Task: estimate the r²SCAN result for MoIr2Cu [I4/mmm, #139].
Answer: volume per atom 13.9 Å³ per atom